Computed values

LaScCu3 (#63); DFT-r2SCAN; heat of formation -0.18 eV atom⁻¹
YPdSi (Pmmn); DFT-r2SCAN; heat of formation -1.05 eV atom⁻¹
Y4Co3Ge8 (#25); DFT-r2SCAN; heat of formation -0.63 eV atom⁻¹
Ti4FeCo (#65); DFT-r2SCAN; heat of formation -0.18 eV atom⁻¹
C12H8F12I2N2 (#2); r2SCAN+rVV10; heat of formation -0.73 eV atom⁻¹
Eu2FeVO6 (#14); r2SCAN+U; heat of formation -2.80 eV atom⁻¹
Pd2PtAl (#69); DFT-r2SCAN; heat of formation -0.67 eV atom⁻¹
LaWN3 (#99); DFT-r2SCAN; heat of formation -1.20 eV atom⁻¹
Y2IrPtC (#123); DFT-r2SCAN; heat of formation -0.85 eV atom⁻¹
Pu2F5 (C2/c); r2SCAN+U; heat of formation -3.98 eV atom⁻¹
La12Ir5Pt2 (#12); DFT-r2SCAN; heat of formation -0.73 eV atom⁻¹
Ba2HgCrO6 (#2); DFT-r2SCAN; heat of formation -2.24 eV atom⁻¹
SrCu2SiS4 (#23); DFT-r2SCAN; heat of formation -1.02 eV atom⁻¹
Ba2InSi (Amm2); DFT-r2SCAN; heat of formation -0.51 eV atom⁻¹
BaPd4P2 (#136); DFT-r2SCAN; heat of formation -0.71 eV atom⁻¹
Rb5KF6 (#12); DFT-r2SCAN; heat of formation -2.88 eV atom⁻¹